Ac4N2Te3 (C2/m) | HSE06 | atomic volume 32 Å³/atom
BaAgN₂ (P4/mmm) | WC | atomic volume 17 Å³/atom